First-principles data

InGa₃N₄ (space group Cm), vacant N site (VN), Wyckoff 2a, (x, y, z) = (0.43, 0, 0.74), μi fixed by the compound's decomposition products | r2SCAN with HSE06 band edges (remark: further charges may be stable) | defect formation energy at mid-gap 0.68 eV
SnS2 (space group Fd-3m), (111) surface, ending in half a plane of Sn over 4 S, from the bulk band edges | HSE06 | ionization potential 6.7 eV [observed: SnS2 (P-3m1): ionisation energy 6.44 eV (single crystal, 300 K, slight surface contamination, possible band bending, XPS)]
CaZrV2O8 (space group I-4m2), Ca on Zr's site | HSE06 (remark: further charges may be stable) | E(-/2-) - E_VBM 0.86 eV | E_CBM - E(-/2-) 3.12 eV
Ba₂Ge (space group Pnma), vacant Ge site (VGe) | r2SCAN with HSE06 band edges (remark: further charges may be stable) | E(2+/+) - E_VBM 0.30 eV | E_CBM - E(2+/+) 0.02 eV | E(+/0) - E_VBM 0.31 eV | E_CBM - E(+/0) 0.00 eV
Sr2Bi2O7 (space group Imma), interstitial Sr | HSE06 (remark: further charges may be stable) | E(2+/+) - E_VBM 1.62 eV | E_CBM - E(2+/+) 0.05 eV | E(+/0) - E_VBM 1.66 eV | E_CBM - E(+/0) 0.01 eV
K3P (space group P63/mmc), (10-10) surface, ending in half a plane of K over K2P, from the bulk band edges | HSE06 | ionization potential 2.2 eV
BaCF (space group C2/m), (001) surface plane, F termination above Ba, from the bulk band edges | HSE06 | ionization potential 5.5 eV
Nb₃SBr₇ (space group P3m1), H interstitial (Hᵢ), under the most favorable growth conditions for the defect | r2SCAN+rVV10 with HSE06 band edges | ΔEf(q = +1) with the Fermi energy at the VBM 0.78 eV | ΔEf(q = 0) with the Fermi energy at the VBM 1.44 eV | ΔEf(q = -1) with the Fermi energy at the VBM 2.77 eV
ZnGa₂SiAs₄ (space group I-42m), Cr at the Zn position (CrZn) | r2SCAN with HSE06 band edges | E(+/0) - E_VBM 0.35 eV | E_CBM - E(+/0) 1.33 eV | E(0/-) - E_VBM 1.08 eV | E_CBM - E(0/-) 0.60 eV
Ca₃Fe₃SbSi₂O₁₄ (space group P321), (10-10) surface plane, O termination above Ca, from the bulk band edges | r2SCAN+U | E_vac − E_CBM 4.6 eV
ZnSn0.125Ge0.875P2 (space group I-42d), random alloy | r2SCAN | mean separation between nearest-neighbor tin and phosphorus atoms 2.49 Å | mean separation between nearest-neighbor germanium and phosphorus atoms 2.34 Å
2H-AuAlO₂ (space group P6₃/mmc), (10-10) surface plane, AuO₂ termination above 2 Al | r2SCAN | surface formation energy 1.1 J/m^2
CaPtF6 (space group P-31c), (11-20) surface, ending in F over 2 F | r2SCAN | surface formation energy 0.4 J/m^2
Heusler Pd2ZrAl (space group Fm-3m), (111) surface, ending in half a plane of Al over Pd | r2SCAN | shift of the outer Al atoms toward the vacuum, relative to the slab midplane -0.34 Å
ZrSiO4 (space group I41/amd), O vacancy, in the growth that favours it most | r2SCAN with HSE06 band edges (remark: further charges may be stable) | ΔEf(q = +2) with the Fermi energy at the VBM -5.06 eV | ΔEf(q = +1) with the Fermi energy at the VBM -1.60 eV | ΔEf(q = 0) with the Fermi energy at the VBM 1.42 eV | ΔEf(q = -1) with the Fermi energy at the VBM 7.28 eV | ΔEf(q = -2) with the Fermi energy at the VBM 13.18 eV
Al₂AsP (space group P-4m2), neutral vacant Al site (VAl), aluminum chemical potential at its upper limit | r2SCAN | E_f (unrelaxed) 5.04 eV | total magnetic moment change ΔM 3 μB